A C atom (bonded to 3 H and In; one of 3 alike) of intact adsorbed InMe3 on bare (100)-oriented silicon surface with asymmetric dimers in a primitive (2×2) pattern (coverage 0.85 × 10¹⁴ cm⁻²) was studied in r2SCAN ΔSCF on r2SCAN+rVV10 geometries (remark: not checked against measurements; at best metastable, as a reacted form is lower), where its ΔBE(C 1s) vs. C bonded to 3 H and In in InMe3(g) equals -2.07 eV, its initial-state part of the C 1s shift (relative to C bonded to 3 H and In in gaseous InMe3) equals -0.20 eV and its final-state (screening) part of the C 1s shift (relative to C bonded to 3 H and In in gaseous InMe3) equals -1.87 eV.

Within HSE06 ΔSCF on r2SCAN+rVV10 geometries, a C atom (in C4F6; bonded to 2 C and F) of reacted hexafluorobutadiene (turned into C5H3F6 (with CH3 from the slab, on Si)) on α-cristobalite SiO2(101) surface with 4.9 Si-CH3 groups per nm² (coverage 0.61 × 10¹⁴ cm⁻²) (remark: not checked against measurements; other products may be lower) is found to have a core-level C 1s binding-energy shift (relative to C bonded to 2 C and F in gaseous C4F6) of -1.60 eV.

An O interstitial complexed with a C-on-Si substitution (O_i–C_Si) in β-Si3N4 (space group P63/m, #176) (charge -2, atom: C with 1 O at 1.23 Å and 2 N at 1.43 to 1.44 Å, part of the defect) was studied in PBEsol ΔSCF on r2SCAN geometries (remark: such values missed their lab check), where its ΔEB(C 1s) relative to C_Si (q = 0) equals -1.97 eV.

Within RPBE ΔSCF on r2SCAN+rVV10 geometries, a C atom (bonded to 3 H and N; one of 4 alike) of intact adsorbed SiMe2(NMe2)2 on clean TiN(100) surface (coverage 0.86 × 10¹⁴ cm⁻²) (remark: not checked against measurements; the hole is probably overscreened in this small cell) is found to have a binding-energy shift ΔEB of the C 1s level from that of C bound to 3 H and N in gaseous (CH3)2Si[N(CH3)2]2 after addition of the adsorbate-free surface's work function φ of -1.36 eV.

A C atom (bonded to 3 H and O) of intact adsorbed SiMe3(OMe) on bare RuAl(110) (coverage 1.00 per nm²) was studied in RPBE ΔSCF on r2SCAN+rVV10 geometries (remark: not checked against measurements; at best metastable, as a reacted form is lower), where its core-level C 1s binding-energy shift (relative to C bonded to 3 H and O in gaseous SiMe3(OMe), after adding the adsorbate-free surface's work function) equals -1.16 eV.

A C atom (in C9H15Pt; bonded to H, 2 C and Pt, and to Ir of the surface) of the adsorbed product of the step Pt(MeCp)Me3 → C9H15Pt* + H* (Pt(MeCp)Me3 dissociates at a C-H bond of the ring's methyl) on (2×2)-O_fcc/Ir(111) at θ_O = 0.25 (coverage 0.98 × 10¹⁴ cm⁻²) was studied in r2SCAN ΔSCF on r2SCAN+rVV10 geometries (remark: not checked against measurements; the product may have lower forms), where its core-level C 1s binding-energy shift (relative to C bonded to H, 2 C and Pt in gaseous Pt(MeCp)Me3, 1.43, 1.43 and 2.33 Å from its heavy neighbours, after adding the adsorbate-free surface's work function) equals 0.03 eV, its initial-state part of the C 1s shift (relative to C bonded to H, 2 C and Pt in gaseous Pt(MeCp)Me3, 1.43, 1.43 and 2.33 Å from its heavy neighbours, after adding the adsorbate-free surface's work function) equals 2.06 eV and its final-state (screening) part of the C 1s shift (relative to C bonded to H, 2 C and Pt in gaseous Pt(MeCp)Me3, 1.43, 1.43 and 2.33 Å from its heavy neighbours, after adding the adsorbate-free surface's work function) equals -2.03 eV.

Within r2SCAN ΔSCF, a C interstitial complexed with a C interstitial (C_i–C_i) in cubic diamond (C) (charge 0, atom: C with 3 C at 1.29 to 1.40 Å, part of the defect) (remark: such values missed their lab check) is found to have a C 1s core-level shift relative to the perfect crystal of -2.44 eV, an initial-state C 1s binding-energy shift with respect to the pristine crystal of -2.34 eV and a ΔEB(C 1s) due to final-state effects (vs. the pristine host) of -0.10 eV.

A C atom (bonded to 3 H and Ga; C-Ga 1.98 Å) of intact adsorbed GaMe3 on clean (0001) face of Al2O3 in the alpha phase (coverage 0.73 × 10¹⁴ cm⁻²) was studied in PBEsol ΔSCF on r2SCAN+rVV10 geometries (remark: not checked against measurements; at best metastable, as a reacted form is lower), where its C 1s core-level shift (CLS) referenced to C with 3 H and one Ga as bonded neighbors in the free TMGa molecule equals -0.48 eV.

Within HSE06 ΔSCF on r2SCAN+rVV10 geometries, a C atom (bonded to F and 2 C, and to Hf of the surface) of intact adsorbed hexafluorobutadiene on OH-terminated m-HfO2(-111) (terminal OH: 2.3 nm⁻², bridging OH: 2.3 nm⁻²) (coverage 0.76 × 10¹⁴ cm⁻²) (remark: not checked against measurements; a bond of the surface opens) is found to have a core-level C 1s binding-energy shift (relative to C bonded to 2 C and F in gaseous C4F6) of -3.30 eV.

A C atom (bonded to 3 H and N; one of 3 alike) of intact adsorbed AlH3(NMe3) on Ru(0001)-(2×2) with 0.25 ML of O in hcp sites (coverage 0.99 × 10¹⁴ cm⁻²) was studied in r2SCAN ΔSCF on r2SCAN+rVV10 geometries (remark: not checked against measurements; at best metastable, as a reacted form is lower; the hole is probably overscreened in this small cell), where its core-level C 1s binding-energy shift (relative to C bonded to 3 H and N in gaseous AlH3(NMe3), after adding the adsorbate-free surface's work function) equals -1.18 eV and its final-state (screening) part of the C 1s shift (relative to C bonded to 3 H and N in gaseous AlH3(NMe3), after adding the adsorbate-free surface's work function) equals -1.46 eV.

Within RPBE ΔSCF on r2SCAN+rVV10 geometries, a C atom (bonded to 2 C, and to 3 W of the surface; one of 2 alike) of intact adsorbed 3-hexyne on pristine tungsten (110) substrate (coverage 0.88 × 10¹⁴ cm⁻²) (remark: not checked against measurements) is found to have a core-level C 1s binding-energy shift (relative to C bonded to 2 C in gaseous hexyne, after adding the adsorbate-free surface's work function) of -0.92 eV.

Within PBEsol ΔSCF on HSE06 geometries, an added C atom (bonded to 1 C at 1.47 Å and 3 Si at 1.70 to 2.06 Å; 6.5 Å into the 4H-SiC from the interface) at interstitial C (charge -2; 6.5 Å into the 4H-SiC from the interface) in a stack of SiO2/4H-SiC(11-20) interface (remark: atoms' shifts narrowly missed their lab check; one small model of the interface) is found to have a ΔEB(C 1s) relative to the mean EB inside the 4H-SiC without the defect of -2.38 eV, an initial-state (IS) core-level shift ΔEIS of C 1s, with the mean binding energy inside defect-free 4H-SiC taken as zero of -2.07 eV and a screening contribution to the C 1s binding-energy shift, referenced to the average peak position inside the 4H-SiC without the defect of -0.31 eV.